DFT results

formula & system & method & remark & core-level C 1s binding-energy shift (relative to C bonded to 3 H and C in gaseous SiMe3(OEt)) [eV] \\
\hline
α-cristobalite SiO2(101) with 4.9 single silanols per nm² & C atom (in a molecule with no bond to the surface; bonded to 3 H and C) of intact adsorbed SiMe3(OEt), coverage 0.61 per nm² & HSE06 ΔSCF on r²SCAN+rVV10 geometries & not checked against measurements & -0.02 \\